{"formula": "β-Si3N4(0001) with 6.0 OH/nm² and 6.0 NH/nm²", "case": "(2,4-dimethylpentadienyl)(ethylcyclopentadienyl)ruthenium adsorbed, 1.50 nm² periodic slab model", "xc": "transition-state theory on HSE06-D3(BJ)//r2SCAN+rVV10", "remark": "not checked against measurements; the slab has a lower form", "Arrhenius activation energy of molecular desorption (250 °C) [eV]": 0.93, "log10 of the rate constant of molecular desorption in s⁻¹ (150 °C)": 6.9, "log10 of the rate constant of molecular desorption in s⁻¹ (250 °C)": 9.0, "log10 of the rate constant of molecular desorption in s⁻¹ (350 °C)": 10.4, "log10 of the rate constant of molecular desorption in s⁻¹ (450 °C)": 11.4}
{"formula": "W(110) (clean surface)", "case": "Hf(NO3)4 adsorbed on a full inhibitor layer of butanethiol (bound by BuSH → C4H9* + S* + ½ H2; 2.7 per nm²), 1.48 nm² periodic slab model", "xc": "transition-state theory on optB88-vdW//r2SCAN+rVV10", "remark": "not checked against measurements; its electronic state is in doubt; the adsorbed precursor is ionized, so this holds only at about one per cell; with estimated vibrations", "Arrhenius activation energy of molecular desorption (250 °C) [eV]": 1.12, "log10 of the rate constant of molecular desorption in s⁻¹ (150 °C)": 4.3, "log10 of the rate constant of molecular desorption in s⁻¹ (250 °C)": 6.9, "log10 of the rate constant of molecular desorption in s⁻¹ (350 °C)": 8.6}
{"formula": "amorphous Al2O3 with 7.2 OH per nm²", "case": "MoCl5 adsorbed on a full inhibitor layer of acetylacetone (enol) (bound by Hacac + OH* → C5H7O2* + H2O; 3.6 per nm²), 1.11 nm² cell", "xc": "transition-state theory on r2SCAN+rVV10", "remark": "not checked against measurements; one patch of a glass that a learned potential made; the adsorbed precursor is ionized, so this holds only at about one per cell; the slab has a lower form; with estimated vibrations", "Arrhenius activation energy of molecular desorption (400 °C) [eV]": 0.77, "log10 of the prefactor of molecular desorption in s⁻¹ (400 °C)": 16.5, "log10 of the rate constant of molecular desorption in s⁻¹ (250 °C)": 9.1, "log10 of the rate constant of molecular desorption in s⁻¹ (400 °C)": 10.8, "log10 of the rate constant of molecular desorption in s⁻¹ (550 °C)": 11.8}
{"formula": "Mo(110) (clean surface)", "case": "MoO2Cl2 adsorbed on a full inhibitor layer of (diethylamino)trimethylsilane (bound by SiMe3(NEt2) → C4H10N* + SiC3H9*; 1.3 per nm²), less one molecule per cell,, 1.54 nm² periodic slab model", "xc": "transition-state theory on optB88-vdW//r2SCAN+rVV10", "remark": "not checked against measurements; with estimated vibrations", "Arrhenius activation energy of molecular desorption (400 °C) [eV]": 4.20, "log10 of the rate constant of molecular desorption in s⁻¹ (250 °C)": -22.3, "log10 of the rate constant of molecular desorption in s⁻¹ (400 °C)": -13.3, "log10 of the rate constant of molecular desorption in s⁻¹ (550 °C)": -7.6}
{"formula": "Cu2O(100) with 5.6 bridging OH per 100 Å² (model for the native oxide on copper)", "case": "bis(ethylcyclopentadienyl)ruthenium adsorbed on a full inhibitor layer of acetic acid (bound by AcOH + OH* → C2H3O2* + H2O; 5.6 per nm²), less one molecule per cell,, 1.43 nm² periodic slab model", "xc": "transition-state theory on HSE06-D3(BJ)//r2SCAN+rVV10", "remark": "not checked against measurements; with estimated vibrations", "Arrhenius activation energy of molecular desorption (250 °C) [eV]": 0.68, "log10 of the rate constant of molecular desorption in s⁻¹ (150 °C)": 10.1, "log10 of the rate constant of molecular desorption in s⁻¹ (250 °C)": 11.7, "log10 of the rate constant of molecular desorption in s⁻¹ (350 °C)": 12.7}
{"formula": "Ru(0001) (clean surface)", "case": "tricarbonyl(2,3-dimethylbutadiene)ruthenium adsorbed on a full inhibitor layer of pyridine (bound by pyridine → pyridine*; 2.5 per nm²), less one molecule per cell,, 1.57 nm² periodic slab model", "xc": "transition-state theory on optB88-vdW//r2SCAN+rVV10", "remark": "not checked against measurements; with estimated vibrations", "Arrhenius activation energy of molecular desorption (250 °C) [eV]": 3.09, "log10 of the rate constant of molecular desorption in s⁻¹ (150 °C)": -17.0, "log10 of the rate constant of molecular desorption in s⁻¹ (250 °C)": -10.0, "log10 of the rate constant of molecular desorption in s⁻¹ (350 °C)": -5.2}
{"formula": "dried a-SiO2 with strained, exposed Si sites and 1.4 free OH/nm²", "case": "MoCl5 adsorbed on a full inhibitor layer of butanethiol (bound by BuSH → C4H9S* + H*; 0.7 per nm²), 1.45 nm² periodic slab model", "xc": "transition-state theory on HSE06-D3(BJ)//r2SCAN+rVV10", "remark": "not checked against measurements; one patch of a glass that a learned potential made; the slab has a lower form; with estimated vibrations", "Arrhenius activation energy of molecular desorption (400 °C) [eV]": 0.97, "log10 of the rate constant of molecular desorption in s⁻¹ (250 °C)": 9.1, "log10 of the rate constant of molecular desorption in s⁻¹ (400 °C)": 11.2, "log10 of the rate constant of molecular desorption in s⁻¹ (550 °C)": 12.5}
{"formula": "bare (001) face of TiSi2 in the C54 structure (Strukturbericht notation)", "case": "tricarbonyl(trimethylenemethane)ruthenium adsorbed on a full inhibitor layer of trimethoxy(propyl)silane (bound by Si(nPr)(OMe)3 → SiC5H13O2* + CH3O*; 1.3 per nm²), less one molecule per cell,, 1.57 nm² periodic slab model", "xc": "transition-state theory on optB88-vdW//r2SCAN+rVV10", "remark": "not checked against measurements; the slab has a lower form; with estimated vibrations", "Arrhenius activation energy of molecular desorption (250 °C) [eV]": 3.12, "log10 of the rate constant of molecular desorption in s⁻¹ (150 °C)": -18.0, "log10 of the rate constant of molecular desorption in s⁻¹ (250 °C)": -10.9, "log10 of the rate constant of molecular desorption in s⁻¹ (350 °C)": -6.1}
{"formula": "Pt(111) (clean surface)", "case": "tetrakis(dimethylamido)hafnium adsorbed on a full inhibitor layer of acetylacetone (enol) (bound by Hacac → C5H7O2* + ½ H2; 2.4 per nm²), less one molecule per cell,, 1.67 nm² periodic slab model", "xc": "transition-state theory on rev-vdW-DF2//r2SCAN+rVV10", "remark": "not checked against measurements; with estimated vibrations", "Arrhenius activation energy of molecular desorption (250 °C) [eV]": 0.92, "log10 of the rate constant of molecular desorption in s⁻¹ (150 °C)": 8.1, "log10 of the rate constant of molecular desorption in s⁻¹ (250 °C)": 10.2, "log10 of the rate constant of molecular desorption in s⁻¹ (350 °C)": 11.6}
{"formula": "amorphous TiO2 with 4.1×10¹⁴ OH/cm²", "case": "(2,4-dimethylpentadienyl)(ethylcyclopentadienyl)ruthenium adsorbed, 1.46 nm² periodic slab model", "xc": "transition-state theory on rev-vdW-DF2//r2SCAN+rVV10", "remark": "not checked against measurements; one patch of a glass that a learned potential made", "Arrhenius activation energy of molecular desorption (250 °C) [eV]": 1.14, "log10 of the rate constant of molecular desorption in s⁻¹ (150 °C)": 4.3, "log10 of the rate constant of molecular desorption in s⁻¹ (250 °C)": 6.9, "log10 of the rate constant of molecular desorption in s⁻¹ (350 °C)": 8.7, "log10 of the rate constant of molecular desorption in s⁻¹ (450 °C)": 9.9}
{"formula": "bare TiN(100)", "case": "bis(cyclopentadienyl)ruthenium adsorbed on a full inhibitor layer of 3-hexyne (bound by hexyne → C6H9* + ½ H2; 2.8 per nm²), less one molecule per cell,, 1.78 nm² cell", "xc": "transition-state theory on rev-vdW-DF2//r2SCAN+rVV10", "remark": "not checked against measurements; with estimated vibrations", "Arrhenius activation energy of molecular desorption (250 °C) [eV]": 0.66, "log10 of the rate constant of molecular desorption in s⁻¹ (150 °C)": 8.4, "log10 of the rate constant of molecular desorption in s⁻¹ (250 °C)": 9.9, "log10 of the rate constant of molecular desorption in s⁻¹ (350 °C)": 10.9}
{"formula": "hydroxylated m-ZrO2(-111) surface (4.5 bridging OH/nm²)", "case": "bis(dimethylamino)dimethylsilane adsorbed, 1.33 nm² periodic slab model", "xc": "transition-state theory on ωB97M-V//r2SCAN+rVV10", "remark": "not checked against measurements; includes a rearrangement of the surface", "Arrhenius activation energy of molecular desorption (250 °C) [eV]": 1.59, "log10 of the rate constant of molecular desorption in s⁻¹ (150 °C)": 2.0, "log10 of the rate constant of molecular desorption in s⁻¹ (250 °C)": 5.7, "log10 of the rate constant of molecular desorption in s⁻¹ (350 °C)": 8.1, "log10 of the rate constant of molecular desorption in s⁻¹ (450 °C)": 9.9}